Computed values

We ran PET-OMAD-S (machine-learned potential) on a neutral In vacancy in La3In4Ge in I4/mcm (32-atom cell, from the pure elements) and found that its formation energy E_f is 0.51 eV.

When monoclinic SrAuSbSe₃(010) in #11 (8.0 Å thick film) is calculated with HISS, the theoretical electronic band gap is 1.60 eV.

We ran rMS-RPBEl on orthorhombic CaRh₂B₂(010) in #70 (4.6 Å thick film) and found that its theoretical electronic band gap is 0.00 eV.

We ran PBEsol on BaAgBi in P-6m2 (remark: doubtful) and found that its density of states within about 0.4 eV of the Fermi energy is 0.268 states/eV per atom.

We ran LDA on tetragonal PdSe(101) in #131 (12.7 Å thick film) and found that its density of states within about 0.2 eV of the Fermi energy is 0.270 states/eV per atom.

When an Ag atom occupying a Cr lattice site in cubic CrIr₃ in #221 (1/8 substitution) is calculated with MS-PBEl (remark: doubtful: it includes the strain energy of another functional's geometry), the energy of substitution is 2.87 eV.

We ran r²SCAN on Co substituting for Ir (next to 2 Fe, 8 Ir and 2 Pt) in FeIr6Pt in P4/mmm (1 in 24) and found that its a-axis length is 3.834 Å, its c lattice constant is 7.655 Å, its average of the 12 shortest interatomic distances from the doping site is 2.693 Å and its ΔV/V (per-atom volumes) is -0.522 %.

We ran HSE06 on a neutral Cd vacancy (site 3 of 5) in Cd5Hg2S6Se in Imm2 (28-atom cell, from the pure elements) (remark: doubtful: it includes the strain energy of another functional's geometry) and found that its formation energy E_f is 4.99 eV.

When tetragonal Pb₂CdSnTe₄(110) in #99 (9.5 Å thick film) is calculated with r²SCAN, the electron affinity (EA) is 3.95 eV.

We ran HSE12 on hexagonal MoFeGa in #189 and found that its density of states within about 0.4 eV of the Fermi energy is 0.306 states/eV per atom.

When Ta2CoIrGe2 in Pmc21 is calculated with BLYP (remark: doubtful: it includes the strain energy of another functional's geometry), the energy relative to the composition-weighted average of TaCoGe and TaIrGe in their Pnma forms is -5.302 meV/atom.

When CrB-type ScGa(100) (15.8 Å thick film) is calculated with HSE06, the density of states within about 0.2 eV of the Fermi energy is 0.641 states/eV per atom.

When tetragonal La₂YSb₂(101) in #127 (7.7 Å thick film) is calculated with HSE12+SOC (remark: doubtful: it includes the strain energy of another functional's geometry), the E_surf is 1.19 J/m^2.

We ran HSE12 on trigonal In₃AlN₃P(112̄0) in #156 (8.9 Å thick film) and found that its theoretical direct gap Eg,dir is 1.022 eV.

We ran HSE06 on tetragonal LaAg₂Al₂(100) in #129 (6.6 Å thick film) and found that its theoretical electronic band gap is 0.00 eV.

We ran r²SCAN on monoclinic Ta₁₁NbSe₄₈I₄ in #3 and found that its E_f is -0.62 eV atom⁻¹.

We ran LDA on a neutral Pt vacancy (next to 2 S, 2 Se and 2 Te) in triclinic Pt₅S₄Se₃Te₃ in #1 (30-atom simulation cell, with respect to the elemental phases) (remark: doubtful: it includes the strain energy of another functional's geometry) and found that its formation energy E_f is 2.00 eV.

When a film, in (110) orientation, of Y₃Pt₂Ni (film thickness ~12 Å, {110}-oriented with respect to the parent cubic axes, Au in place of the outermost Pt) is calculated with vdW-DF-cx (remark: doubtful), the work function φ is 2.75 eV.

When monoclinic TaW₂Mo₈(001) in #12 (11.9 Å thick film) is calculated with EAM (force field), the E_surf is 2.91 J/m^2.

We ran vdW-DF-cx on orthorhombic Cu₄Sn₃Bi in #25 and found that its E_f is 0.07 eV atom⁻¹.

When ZrTiC2 in R-3m is calculated with HSE06, the theoretical electronic band gap is 0.00 eV.

We ran r2SCAN+D3(BJ) on trigonal GaAl₂N₂P(112̄0) in #156 (5.0 Å thick film) and found that its electron affinity (EA) is 4.03 eV.

When cubic Mn₁₂SiGe₃ in #221 is calculated with MACE-MPA-0 (machine-learned potential), the E_f is -0.14 eV atom⁻¹.

We ran PBEsol on monoclinic Pt₅Ni₇ in #12 and found that its density of states within about 0.4 eV of the Fermi energy is 1.485 states/eV per atom, its spin polarization P close to the Fermi level is -46.20 % and its largest local magnetic moment (spin contribution) is 0.791 μB.